SiGe [P3m1] was studied in rSCAN (remark: doubtful: the k-points may have missed a band edge, or a crossing of bands), where its electron band mass equals 0.25 m₀.

Within GLLB-SC, ordered Zr0.5Ti0.5O2 [P2_1/m] (remark: doubtful: the cell's symmetry or starting geometry may have kept it from a lower structure) is found to have an electron band mass of 1.72 m₀.

Within GGA-PBEsol, Zr2PbBaO6 [Amm2] ((100) in-plane biaxial strain of -2%) is found to have an electron band mass of 0.63 m₀.

Within LDA, ordered W0.5Mo0.5SSe [Pm] ((001) in-plane biaxial strain of +3%) is found to have an electron band mass of 0.43 m₀.

ordered Sc0.75In0.25N [Pm-3m] ((001) plane strained biaxially by -2.4%, remaining dimensions unchanged) was studied in WC (remark: doubtful: the gap is so narrow that the bands may be inverted), where its electron band mass equals 0.26 m₀.

ordered Sc0.625Al0.375N [P3m1] was studied in LDA, where its electron band mass equals 0.58 m₀.

Within GGA-PBEsol, SnSi2O6 [C222] (on the lattice of GeSi2O6) is found to have an electron band mass of 0.63 m₀.

Within GGA-PBEsol, ordered PbHf0.5Ti0.5O3 [P4/mmm] (pressure: 3 GPa) (remark: doubtful) is found to have an electron band mass of 0.73 m₀.

Within LDA+U, ScPb2SbO6 [Amm2] is found to have an electron band mass of 0.51 m₀.

Within GGA-PBEsol, Ge3N4 [P31c] (-2.25% uniaxial deformation along [1-100]) is found to have an electron band mass of 0.26 m₀.

Within r²SCAN, a sheet of ordered InSe0.75S0.25 (+2.4% equibiaxial in-plane strain) is found to have an electron band mass of 0.20 m₀.

ordered PbZr0.5Ti0.5O3 [P4mm] (-3% strain along the [110] axis, no transverse cell relaxation) was studied in SCAN (remark: doubtful), where its electron band mass equals 0.78 m₀.